Computed values

crystal & space group & functional & vacuum work function [eV] \\
\hline
RhPtGe(103) & Pnma, No. 62 & r²SCAN & 4.93 \\